At the SG4 level, Ti$_2$Rh$_8$ZnIn$_3$Ga$_2$ [I4/mmm] (remark: doubtful: it includes the strain energy of another functional's geometry) shows a ΔH$_{mix}$ relative to TiRh$_4$Zn$_2$Ga (P4/mmm) and TiRh$_4$In$_2$Ga (P4/mmm) of -4.649 meV per atom.